Simulation summary

Y2Mg4C3Se (P21/c)
functional: r2SCAN+rVV10
E$_{form}$: -0.52 eV atom⁻¹

WHf$_2$O$_7$ (P2$_1$/c, no. 14)
functional: r2SCAN+rVV10
volume: 11.8 Å3/atom

ZrSc$_4$O$_2$N$_4$ (C2/m, no. 12)
functional: DFT-r2SCAN
shear modulus of elasticity: 129 GPa
Young's modulus of elasticity: 314 GPa

MoEr$_2$O$_5$ (C2/m, no. 12)
functional: DFT-r2SCAN
bulk elastic modulus: 184 GPa

BeZnLi$_4$O$_4$ (I-42m, no. 121)
functional: DFT-r2SCAN
calculated density: 3.30 g cm⁻³
ΔE vs. competing phases: 200 meV/atom
cohesive energy of the solid: 4.22 eV atom⁻¹

V$_2$Se (P4/nmm, no. 129)
functional: r2SCAN+rVV10
remark: the magnetic order is undecided
largest local moment: 0.79 μB
saturation magnetization: 0.00 T
magnitude of the spin polarization at the Fermi level: 0.00 %

CoLaC (P4$_2$/mmc, no. 131), double counting: fixed, bands: pbesol, kelvin: 600
functional: PBEsol+DMFT at 600 K with a fixed double counting, paramagnetic
band gap of the paramagnetic state from DMFT: 0.0 eV
m*/m$_{band}$ (DMFT): 2.53
DMFT Sommerfeld coefficient per mole of formula units: 23.0 mJ/(mol K²)
largest screened local moment along one axis from paramagnetic DMFT: 0.76 μB
largest equal-time local moment ⟨m_z²⟩^(1/2) from dynamical mean-field theory (DMFT): 1.57 μB

CaAl$_2$O$_4$ (monocalcium aluminate) (Cmcm, no. 63)
functional: DFT-r2SCAN
shear modulus of elasticity: 122 GPa
Young's modulus of elasticity: 304 GPa

La3Ru7 (Pnma)
functional: DFT-r2SCAN
calculated density: 9.90 g cm⁻³
ΔE vs. competing phases: 76 meV/atom
cohesive energy of the solid: 5.66 eV atom⁻¹
DOS at E$_F$: 0.90 per eV per atom

ThY$_3$SbO$_5$(103) surface (Imm2, no. 44)
functional: DFT-r2SCAN
surface energy per unit area: 0.93 J m-2

Sc$_2$CaSrO$_5$ (P4/mmm, no. 123)
functional: DFT-r2SCAN
volume: 14.2 Å3/atom

La4As3 (I-43d)
functional: r2SCAN+rVV10
calculated density: 6.70 g cm⁻³
cohesive energy of the solid: 5.28 eV atom⁻¹
DOS at E$_F$: 1.054 per eV per atom

Mg7Zn2Fe21O39N (P1)
functional: DFT-r2SCAN
largest local moment: 3.92 μB
saturation magnetization: 1.01 T
min(E$_{non}$-FM) − E$_{FM}$: -166 meV per magnetic atom

Nb$_3$TiB$_8$(20-21) surface (P6/mmm, no. 191)
functional: DFT-r2SCAN
E$_{vac}$ − E$_F$: 4.39 eV

Mn2Ga (P63/mmc)
functional: DFT-r2SCAN
shear modulus of elasticity: 53 GPa
Young's modulus of elasticity: 130 GPa

GaZn$_2$CuNi$_3$Ta (P4/nmm, no. 129)
functional: DFT-r2SCAN
calculated density: 10.27 g cm⁻³
cohesive energy of the solid: 4.22 eV atom⁻¹
DOS at E$_F$: 0.392 per eV per atom

In2Hf2(Se2)(P2Se6)Se4 (P-1)
functional: DFT-r2SCAN
E$_{form}$: -0.72 eV atom⁻¹

CuMn2WN4 (I-4), (123) surface
functional: DFT-r2SCAN
surface energy per unit area: 1.44 J m-2

Cr$_2$CdSeS$_3$ (Imm2, no. 44)
functional: DFT-HSE06
theoretical bandgap energy: 1.74 eV

Ga$_4$As$_3$N(110) surface (P-43m, no. 215)
functional: DFT-r2SCAN
surface energy per unit area: 0.53 J m-2

CrScTe$_2$ (P-3m1, no. 164)
functional: DFT-r2SCAN
volume: 25.2 Å3/atom

AlNb$_2$Ti (F-43m, no. 216)
functional: DFT-r2SCAN
calculated density: 6.31 g cm⁻³
ΔE vs. competing phases: 80 meV/atom
cohesive energy of the solid: 5.49 eV atom⁻¹
DOS at E$_F$: 0.97 per eV per atom

CaFeO3 (P63/mmc)
functional: r2SCAN+U
calculated density: 3.92 g cm⁻³
ΔE vs. competing phases: 99 meV/atom

Tc$_2$CuLaO$_6$ (P4$_2$/nmc, no. 137)
functional: r2SCAN+U
largest local moment: 1.49 μB
saturation magnetization: 0.00 T
min(E$_{non}$-FM) − E$_{FM}$: -178 meV per magnetic atom

BeSnAsP (Cc)
functional: DFT-r2SCAN
calculated density: 4.61 g cm⁻³
ΔE vs. competing phases: 5 meV/atom
cohesive energy of the solid: 3.60 eV atom⁻¹

tetragonal Heusler GaMnPt$_2$(112) surface
functional: DFT-r2SCAN
surface energy per unit area: 1.30 J m-2

Cu$_3$Hf$_2$Li$_3$ (P4/mmm, no. 123)
functional: DFT-r2SCAN
E$_{form}$: -0.02 eV atom⁻¹

Nb$_2$MnNiCa$_2$Sr$_2$O$_{12}$(110) surface (Cc, no. 9)
functional: DFT-r2SCAN
remark: may be polar
surface energy per unit area: 1.21 J m-2

Ba2MgIrO6 (Fm-3m)
functional: DFT-HSE06
E$_{form}$: -2.08 eV atom⁻¹

HfY$_2$CaSe$_6$ (Cmcm, no. 63)
functional: DFT-r2SCAN
E$_{form}$: -2.00 eV atom⁻¹

AlCo$_5$Si$_2$ (Immm, no. 71)
functional: DFT-PBEsol
shear modulus of elasticity: 93 GPa
Young's modulus of elasticity: 245 GPa

Nb4V3Mn11 (P4/mmm), (001) surface
functional: DFT-r2SCAN
surface energy per unit area: 2.18 J m-2